Crystal & Space group & Case & Theory & Remark & Average electron effective mass [m₀] & measured \\
\hline
SnGe₃Si₂N₈ & Pm, No. 6 & [100] axis strained by +2.4%, remaining dimensions unchanged & PBE+D3(BJ) & - & 0.30 & - \\
La2LuAlO6 & C2/m & -3.6% uniaxial strain along [010], other dimensions held & DFT-PBEsol & - & 1.12 & - \\
InGaAlP₃ & P3m1, No. 156 & ε_biax = +2% in the (0001) plane, all other strains zero & DFT-PBEsol & - & 0.11 & - \\
rutile TiO2 & P42/mnm & -3% biaxial strain in the (001) plane & DFT-PBEsol & doubtful & 0.82 & unstrained TiO2 (anatase, I41/amd): electron mass 1 m_e (single crystal) \\
ZrSi₇C₈ & P3m1, No. 156 & - & RPBE & - & 0.34 & - \\
SnGeS₄ & I4̄, No. 82 & - & DFT-PBEsol & - & 0.33 & - \\
O₃Br & - & two-dimensional structure & DFT-PBE & - & 2.98 & - \\
Mg₃CdZn₂O₆ & Cm, No. 8 & ε_[010] = -1.5%, uniaxial & DFT-PBEsol & doubtful: the differences between the cells may be largely numerical noise or rounding & 0.25 & - \\
PbHg₄S₅ & Imm2, No. 44 & under biaxial strain of -2% in the (100) plane & DFT-PBE & - & 0.53 & - \\
ZnCr₂O₄ & I4₁/amd, No. 141 & - & DFT-PBE & - & 0.93 & - \\
HfTi₃O₈ & C2/m, No. 12 & sheared by +0.75% between the [100] and [010] axes & optB88-vdW & doubtful & 0.94 & - \\
Cs₂NaScF₆ & Fm3̄m, No. 225 & - & DFT (LDA) & doubtful & 5.45 & - \\
PbF4 & I4/mmm & at 2 GPa & optB88-vdW & - & 0.54 & - \\
ScIn₂BN₄ & C2/m, No. 12 & - & revTPSS & doubtful: the gap is so narrow that the bands may be inverted & 0.11 & - \\
H2Mg2SiO5 & Imm2 & - & DFT-r2SCAN & - & 0.47 & - \\
TiSn₂HfO₈ & P1̄, No. 2 & - & BLYP & - & 1.08 & - \\